First-principles data

Calculations on BaIn2H2 [P-3m1] with PET-OMAD-S (machine-learned potential) yield a bulk modulus of 33 GPa.

Calculations on Ir4Al3Sc [Im-3m] with PBEsol yield a bulk modulus of 229 GPa.

With PET-OMat-S+D3(BJ) (machine-learned potential), we obtain for Al3Ga5P3As4Sb [Pm] a bulk modulus of 70 GPa.

With PBEsol, we obtain for RhIrBaP2 [I-4m2] a bulk modulus of 105 GPa.

With MACE-MPA-0 (machine-learned potential), we obtain for Al8Ta3Y [R3m] a bulk modulus of 156 GPa.

With r2SCAN, we obtain for Au2K2ICl3 [Cm] a bulk modulus of 8 GPa.

Calculations on AlAuZr [F-43m] with PET-OMAD-S (machine-learned potential) yield a bulk modulus of 131 GPa.

With SevenNet-l3i5 (machine-learned potential), we obtain for Cd3BAsO3 [P6_3/mmc] a bulk modulus of 68 GPa.

Calculations on WPt2Ni [I-4m2] with PET-OMat-S (machine-learned potential) yield a bulk modulus of 260 GPa.

With PET-MAD-S 1.6 (machine-learned potential), we obtain for ZnTaN2 [I41/amd] a bulk modulus of 276 GPa.

With PBEsol, we obtain for NbMo3CN3 [P3m1] a bulk modulus of 367 GPa.

With PET-MAD-S 1.6 (machine-learned potential), we obtain for SnTiGe2O8 [Imm2] a bulk modulus of 224 GPa.

With PET-MAD-S 1.6 (machine-learned potential), we obtain for Nb2TiSi6 [C222] a bulk modulus of 154 GPa.

With MACE-MPA-0 (machine-learned potential), we obtain for ZnHg2CdS3Se [Pm] a bulk modulus of 49 GPa.

With MACE-MPA-0 (machine-learned potential), we obtain for Ti2Pt2GeSi [R3m] a bulk modulus of 170 GPa.

Calculations on GaZn2LiS4 [I-42m] with PBEsol yield a bulk modulus of 62 GPa.

With MACE-MPA-0 (machine-learned potential), we obtain for Ga2Cu4Pt5Ni [C2/m] a bulk modulus of 179 GPa.

Calculations on Sn2Ni [Fm-3m] with LDA yield a bulk modulus of 109 GPa.

With MACE-MPA-0 (machine-learned potential), we obtain for Cs2SnS2O8 [R-3m] a bulk modulus of 25 GPa.

With PBEsol, we obtain for monoclinic Ag2CO3 (at a pressure of 12 GPa) a bulk modulus of 143 GPa.

With PBEsol, we obtain for Mg4K2Cs2Sb3As [I4mm] a bulk modulus of 20 GPa.

Calculations on AuCuS [Cmcm] with MACE-MPA-0 (machine-learned potential) yield a bulk modulus of 53 GPa.

Calculations on OsPt4 [I4/m] with PBEsol yield a bulk modulus of 318 GPa.

With PBEsol, we obtain for InGa2BAsP3 [Cm] a bulk modulus of 84 GPa.

Calculations on Zn2HgCd3Se6 [P3m1] with PET-OMat-S (machine-learned potential) yield a bulk modulus of 47 GPa.

With PET-OMAD-S (machine-learned potential), we obtain for ordered AlZr0.5Ti0.5 [P4mm] a bulk modulus of 98 GPa.

With PBEsol, we obtain for Al2CuRu [Fm-3m] a bulk modulus of 176 GPa.

Calculations on SrAu2AgZn2 [P-3m1] with MACE-MPA-0 (machine-learned potential) yield a bulk modulus of 57 GPa.

With PET-MAD-S 1.6 (machine-learned potential), we obtain for Ga2InB2Sb5 [R3m] a bulk modulus of 58 GPa.

With PBEsol, we obtain for SnRbCsBrCl3I2 [C2] a bulk modulus of 10 GPa.

Calculations on SrCa2I6 [P-6] with PBEsol yield a bulk modulus of 30 GPa.

With EAM (force field), we obtain for Al5PtTi2 [Cmmm] a bulk modulus of 101 GPa.